DFT results

formula & symmetry & experimental value & functional & remark & theoretical band gap [eV] \\
\hline
KLi2SbCl6 & R-3 & - & HSE06 & - & 4.17 \\
Rb₂PdBr₃F & Amm2, #38 & - & HSE06 & - & 2.55 \\
La₂S₃ & Ia-3, #206 & La2S3 (phase not stated): band gap 2.8 eV & r2SCAN+rVV10 & - & 2.79 \\
Tl₃Ce₂BiS₆ & C2/m, #12 & - & r2SCAN+rVV10 & - & 0.43 \\
Na₃Al(PO₄)₂ & C2/m, #12 & - & r2SCAN & - & 5.64 \\
CuCr₂O₅ & C2/c, #15 & - & HSE06 & - & 1.67 \\
La₁₂Ni₆Ge & Im-3, #204 & - & r2SCAN & - & 0.00 \\
Na3TmY2S6 & C2/m & - & r2SCAN & 4f levels left out & 2.72 \\
Ba₃CrNp₂O₉ & P-3m1, #164 & - & HSE06 & - & 2.05 \\
Li₂Mn(CO₃)(PO₄) & P2₁/m, #11 & - & HSE06 & - & 2.78 \\
BaCaIn2Cl6 & R3 & - & HSE06 & - & 4.02 \\
α-BeCl₂ & Ibam, #72 & - & HSE06 & - & 7.85 \\
NiPdF₅ & P-1, #2 & - & HSE06 & - & 2.65 \\
Ta₂PtTe₆ & C2/m, #12 & - & HSE06 & - & 0.00 \\
Rb2Cu2HfTe4 & C222 & - & r2SCAN+rVV10 & - & 1.51 \\
Sr₃MnO₅ & I4/mcm, #140 & - & HSE06 & - & 2.82 \\